Compound  Space group  System  Theory  Result
ReWMo2O12  I4mm  -1.2% uniaxial strain along [001]  PBEsol  lattice constant a 7.533 Å; length of lattice vector c 7.675 Å; D<sub>calc</sub> 5.749 g/cm³; mean nearest-neighbor separation 1.825 Å; smallest first-neighbour distance of oxygen 1.751 Å; longest O bond length in the first coordination shell 1.913 Å
hexagonal WMoS<sub>4</sub>  #187  P = 1 GPa  PBE+D3(BJ)  lattice constant a 3.142 Å; length of lattice vector c 11.95 Å; D<sub>calc</sub> 6.631 g/cm³; mean nearest-neighbor separation 2.400 Å; smallest first-neighbour distance of molybdenum 2.396 Å; longest Mo bond length in the first coordination shell 2.396 Å